Simulation summary

rev-vdW-DF2 predicts that the band of the bend of OH bonded to Hf (mixed with the bend of OH bonded to Hf and Si; one mode per cell) at the reacting site after the step Hf-O-H* + Hf(NMe2)4 → Hf-O-Hf(NMe2)3* + HNMe2 (earlier: HfCl4 binds at O-H and loses Cl as HCl, then H2O replaces the grafted group's Cl with OH, releasing HCl (three times)) on hydroxylated α-cristobalite SiO2(101) (single silanols, 4.9 OH/nm²) (1.6 nm² cell) (remark: not checked against measurements; the product may have lower forms; less sure, as it couples to atoms that were held) has an infrared intensity (per cell, field normal to the surface) of 13 km/mol.